Simulation summary

GGA-PBEsol run on Pt diffusion along the Σ3(111)[1-10] symmetric tilt GB in fcc Cu (remark: the same calculation in r2SCAN missed its lab check) finished: segregation energy referenced to the solute's lowest-energy site in bulk Cu (negative values favor segregation) = 0.02 eV